Q: What does r2SCAN meta-GGA give for Cu3Zn2 (Fdd2)?
A: The plasma frequency is 7.08 eV, the root-mean-square Fermi velocity is 10.2 ×10⁵ m/s, the ρ0λ product is 10.5 ×10⁻¹⁶ Ω m², the lowest free-carrier plasma energy is 6.54 eV, the Drude plasma energy (maximum over directions) is 7.37 eV and the best-axis ρλ is 9.82 ×10⁻¹⁶ Ω m².

Task: estimate the r2SCAN meta-GGA result for Hf3ZrZn8 (P3m1).
Answer: plasma frequency 3.15 eV, root-mean-square Fermi velocity 3.92 ×10⁵ m/s, ρ0λ product 21.3 ×10⁻¹⁶ Ω m², lowest free-carrier plasma energy 2.98 eV, Drude plasma energy (maximum over directions) 3.24 eV and best-axis ρλ 20.8 ×10⁻¹⁶ Ω m²

Task: estimate the r2SCAN meta-GGA result for LaRu2CP (Cmcm).
Answer: plasma frequency 3.08 eV, root-mean-square Fermi velocity 4.20 ×10⁵ m/s, ρ0λ product 22.8 ×10⁻¹⁶ Ω m², lowest free-carrier plasma energy 2.16 eV, Drude plasma energy (maximum over directions) 3.91 eV and best-axis ρλ 14.4 ×10⁻¹⁶ Ω m²

Q: What does r2SCAN meta-GGA give for TaCoP (Pnma)?
A: The plasma frequency is 2.67 eV, the root-mean-square Fermi velocity is 2.90 ×10⁵ m/s, the ρ0λ product is 21.9 ×10⁻¹⁶ Ω m², the lowest free-carrier plasma energy is 2.63 eV, the Drude plasma energy (maximum over directions) is 2.74 eV and the best-axis ρλ is 19.2 ×10⁻¹⁶ Ω m².

Task: estimate the r2SCAN meta-GGA result for Nb4VMn5 (P4/mmm).
Answer: plasma frequency 3.23 eV, root-mean-square Fermi velocity 3.12 ×10⁵ m/s, ρ0λ product 17.3 ×10⁻¹⁶ Ω m², lowest free-carrier plasma energy 1.45 eV, Drude plasma energy (maximum over directions) 3.82 eV and best-axis ρλ 12.5 ×10⁻¹⁶ Ω m²

Task: estimate the r2SCAN meta-GGA result for ScZrRhZn (F-43m).
Answer: plasma frequency 3.50 eV, root-mean-square Fermi velocity 3.50 ×10⁵ m/s and ρ0λ product 15.5 ×10⁻¹⁶ Ω m²

Q: What does r2SCAN meta-GGA give for Au6Zn8Ga (R-3)?
A: The plasma frequency is 6.19 eV, the root-mean-square Fermi velocity is 9.82 ×10⁵ m/s, the ρ0λ product is 13.7 ×10⁻¹⁶ Ω m², the lowest free-carrier plasma energy is 5.50 eV, the Drude plasma energy (maximum over directions) is 6.50 eV and the best-axis ρλ is 12.9 ×10⁻¹⁶ Ω m².

Q: What does r2SCAN meta-GGA give for Pd9Ga2Sn (P4/mmm)?
A: The plasma frequency is 4.21 eV, the root-mean-square Fermi velocity is 3.66 ×10⁵ m/s, the ρ0λ product is 11.8 ×10⁻¹⁶ Ω m², the lowest free-carrier plasma energy is 4.08 eV, the Drude plasma energy (maximum over directions) is 4.28 eV and the best-axis ρλ is 11.6 ×10⁻¹⁶ Ω m².